[r²SCAN+rVV10] glassy Si0.7Al0.22Zr0.08O0.87N0.68 (remark: a learned potential made the glass): harmonic heat capacity (100 K) = 0.202 J/(g K), harmonic heat capacity (150 K) = 0.347 J/(g K), harmonic heat capacity (200 K) = 0.474 J/(g K), harmonic heat capacity (250 K) = 0.583 J/(g K), harmonic heat capacity (300 K) = 0.673 J/(g K), harmonic heat capacity (400 K) = 0.807 J/(g K)
[r²SCAN+rVV10] glassy HfO2-TiO2-Sc2O3 (molar ratio 41.4:40.2:18.3) (remark: a learned potential made the glass): harmonic heat capacity (500 K) = 0.517 J/(g K), harmonic heat capacity (600 K) = 0.535 J/(g K)
[r2SCAN meta-GGA] non-crystalline Fe59Mn17Ta16Mo8 (remark: a learned potential made the glass; some cells are partly ordered): harmonic heat capacity (100 K) = 0.183 J/(g K), harmonic heat capacity (150 K) = 0.240 J/(g K), harmonic heat capacity (200 K) = 0.268 J/(g K), harmonic heat capacity (250 K) = 0.283 J/(g K), harmonic heat capacity (300 K) = 0.292 J/(g K), harmonic heat capacity (400 K) = 0.301 J/(g K)
[r²SCAN+rVV10] glassy ZrO0.9N0.73 (remark: a learned potential made the glass): harmonic heat capacity (100 K) = 0.167 J/(g K), harmonic heat capacity (150 K) = 0.262 J/(g K), harmonic heat capacity (200 K) = 0.336 J/(g K), harmonic heat capacity (250 K) = 0.390 J/(g K), harmonic heat capacity (300 K) = 0.430 J/(g K), harmonic heat capacity (400 K) = 0.479 J/(g K)
[r²SCAN+rVV10] amorphous Si52C23H18B7 at 1.902 g/cm³ (remark: a learned potential made the glass): harmonic heat capacity (500 K) = 1.07 J/(g K), harmonic heat capacity (600 K) = 1.13 J/(g K)
[r2SCAN meta-GGA] non-crystalline Co56B28Hf10Ni6 (remark: a learned potential made the glass): harmonic heat capacity (100 K) = 0.185 J/(g K), harmonic heat capacity (150 K) = 0.261 J/(g K), harmonic heat capacity (200 K) = 0.310 J/(g K), harmonic heat capacity (250 K) = 0.342 J/(g K), harmonic heat capacity (300 K) = 0.364 J/(g K), harmonic heat capacity (400 K) = 0.391 J/(g K)
[r²SCAN+rVV10] amorphous Ta40Hf28Al16Zr16 oxide (remark: a learned potential made the glass): harmonic heat capacity (500 K) = 0.389 J/(g K), harmonic heat capacity (600 K) = 0.404 J/(g K)
[r²SCAN+rVV10] glassy HfO2-Nb2O5 (molar ratio 76.5:23.5) (remark: a learned potential made the glass): harmonic heat capacity (500 K) = 0.390 J/(g K), harmonic heat capacity (600 K) = 0.404 J/(g K)
[r²SCAN+rVV10] amorphous As27Si6Te49S18 (remark: a learned potential made the glass): harmonic heat capacity (500 K) = 0.270 J/(g K), harmonic heat capacity (600 K) = 0.272 J/(g K)
[r²SCAN+rVV10] amorphous Si70Ba20La10 oxynitride with 16% N (remark: a learned potential made the glass): harmonic heat capacity (500 K) = 0.619 J/(g K), harmonic heat capacity (600 K) = 0.652 J/(g K)
[r²SCAN+rVV10] amorphous Si61Al15Mg13B11 oxynitride with 61% N (remark: a learned potential made the glass): harmonic heat capacity (500 K) = 1.00 J/(g K), harmonic heat capacity (600 K) = 1.07 J/(g K)
[r²SCAN+rVV10] amorphous Hf65Nb35 oxide (remark: a learned potential made the glass): harmonic heat capacity (100 K) = 0.133 J/(g K), harmonic heat capacity (150 K) = 0.200 J/(g K), harmonic heat capacity (200 K) = 0.253 J/(g K), harmonic heat capacity (250 K) = 0.293 J/(g K), harmonic heat capacity (300 K) = 0.323 J/(g K), harmonic heat capacity (400 K) = 0.361 J/(g K)
[r²SCAN+rVV10] glassy C63B20N17 (2.877 g/cc) (remark: a learned potential made the glass): harmonic heat capacity (100 K) = 0.0968 J/(g K), harmonic heat capacity (150 K) = 0.238 J/(g K), harmonic heat capacity (200 K) = 0.409 J/(g K), harmonic heat capacity (250 K) = 0.587 J/(g K), harmonic heat capacity (300 K) = 0.758 J/(g K), harmonic heat capacity (400 K) = 1.05 J/(g K)
[r²SCAN+rVV10] glassy SnO2-Ga2O3 (molar ratio 78.8:21.2) (remark: a learned potential made the glass): harmonic heat capacity (500 K) = 0.478 J/(g K), harmonic heat capacity (600 K) = 0.495 J/(g K)
[r²SCAN+rVV10] glassy SiO2-La2O3-ZrO2 (molar ratio 67.5:25:7.5) (remark: a learned potential made the glass): harmonic heat capacity (100 K) = 0.201 J/(g K), harmonic heat capacity (150 K) = 0.291 J/(g K), harmonic heat capacity (200 K) = 0.361 J/(g K), harmonic heat capacity (250 K) = 0.416 J/(g K), harmonic heat capacity (300 K) = 0.460 J/(g K), harmonic heat capacity (400 K) = 0.522 J/(g K)
[r²SCAN+rVV10] amorphous Hf65Zr35 oxynitride with 39% N (remark: a learned potential made the glass): harmonic heat capacity (500 K) = 0.343 J/(g K), harmonic heat capacity (600 K) = 0.354 J/(g K)
[r²SCAN+rVV10] amorphous Ta42Ti27Zr21Hf10 oxide (remark: a learned potential made the glass): harmonic heat capacity (500 K) = 0.437 J/(g K), harmonic heat capacity (600 K) = 0.453 J/(g K)
[r²SCAN+rVV10] glassy Zr0.92La0.08O1.63N0.22 (remark: a learned potential made the glass): harmonic heat capacity (500 K) = 0.515 J/(g K), harmonic heat capacity (600 K) = 0.531 J/(g K)
[r²SCAN+rVV10] amorphous C65B18N17 at 2.546 g/cm³ (remark: a learned potential made the glass): harmonic heat capacity (100 K) = 0.124 J/(g K), harmonic heat capacity (150 K) = 0.275 J/(g K), harmonic heat capacity (200 K) = 0.446 J/(g K), harmonic heat capacity (250 K) = 0.618 J/(g K), harmonic heat capacity (300 K) = 0.781 J/(g K), harmonic heat capacity (400 K) = 1.07 J/(g K)
[r²SCAN+rVV10] glassy ZrO2-HfO2-La2O3 (molar ratio 64.6:32.8:2.6) (remark: a learned potential made the glass): harmonic heat capacity (500 K) = 0.434 J/(g K), harmonic heat capacity (600 K) = 0.448 J/(g K)
[r²SCAN+rVV10] amorphous Si90Ge10 oxide (remark: a learned potential made the glass): harmonic heat capacity (500 K) = 0.911 J/(g K), harmonic heat capacity (600 K) = 0.971 J/(g K)
[r²SCAN+rVV10] glassy C17N18Si65 (2.502 g/cc) (remark: a learned potential made the glass): harmonic heat capacity (500 K) = 0.926 J/(g K), harmonic heat capacity (600 K) = 0.971 J/(g K)
[r²SCAN+rVV10] glassy S49Ge30Te21 (remark: a learned potential made the glass): harmonic heat capacity (500 K) = 0.374 J/(g K), harmonic heat capacity (600 K) = 0.378 J/(g K)
[r2SCAN meta-GGA] non-crystalline Cu50Hf50 (remark: a learned potential made the glass): harmonic heat capacity (500 K) = 0.203 J/(g K), harmonic heat capacity (600 K) = 0.204 J/(g K)
[r²SCAN+rVV10] glassy Sb34Se25Te23Ge18 (remark: a learned potential made the glass): harmonic heat capacity (100 K) = 0.189 J/(g K), harmonic heat capacity (150 K) = 0.214 J/(g K), harmonic heat capacity (200 K) = 0.225 J/(g K), harmonic heat capacity (250 K) = 0.230 J/(g K), harmonic heat capacity (300 K) = 0.233 J/(g K), harmonic heat capacity (400 K) = 0.237 J/(g K)
[r²SCAN+rVV10] glassy In2O3-ZnO (34.7 mol% ZnO, balance In2O3) (remark: a learned potential made the glass): harmonic heat capacity (500 K) = 0.432 J/(g K), harmonic heat capacity (600 K) = 0.443 J/(g K)
[r²SCAN+rVV10] glassy La2O3-TiO2 (molar ratio 39.9:60.1) (remark: a learned potential made the glass): harmonic heat capacity (500 K) = 0.483 J/(g K), harmonic heat capacity (600 K) = 0.497 J/(g K)
[r²SCAN+rVV10] amorphous Zr56Hf44 oxide (remark: a learned potential made the glass): harmonic heat capacity (100 K) = 0.139 J/(g K), harmonic heat capacity (150 K) = 0.215 J/(g K), harmonic heat capacity (200 K) = 0.275 J/(g K), harmonic heat capacity (250 K) = 0.319 J/(g K), harmonic heat capacity (300 K) = 0.351 J/(g K), harmonic heat capacity (400 K) = 0.391 J/(g K)
[r2SCAN meta-GGA] non-crystalline Fe43Co36B21 (remark: a learned potential made the glass): harmonic heat capacity (500 K) = 0.496 J/(g K), harmonic heat capacity (600 K) = 0.505 J/(g K)
[r²SCAN+rVV10] amorphous Si57Ge29Ca14 oxide (remark: a learned potential made the glass): harmonic heat capacity (500 K) = 0.804 J/(g K), harmonic heat capacity (600 K) = 0.849 J/(g K)
[r²SCAN+rVV10] glassy Te31Ge29Si24Se16 (remark: a learned potential made the glass): harmonic heat capacity (100 K) = 0.199 J/(g K), harmonic heat capacity (150 K) = 0.241 J/(g K), harmonic heat capacity (200 K) = 0.265 J/(g K), harmonic heat capacity (250 K) = 0.279 J/(g K), harmonic heat capacity (300 K) = 0.288 J/(g K), harmonic heat capacity (400 K) = 0.297 J/(g K)
[r2SCAN meta-GGA] non-crystalline Mg54Ti21Fe18Ni7 (remark: a learned potential made the glass; the alloy has partly unmixed): harmonic heat capacity (100 K) = 0.383 J/(g K), harmonic heat capacity (150 K) = 0.506 J/(g K), harmonic heat capacity (200 K) = 0.568 J/(g K), harmonic heat capacity (250 K) = 0.600 J/(g K), harmonic heat capacity (300 K) = 0.620 J/(g K), harmonic heat capacity (400 K) = 0.640 J/(g K)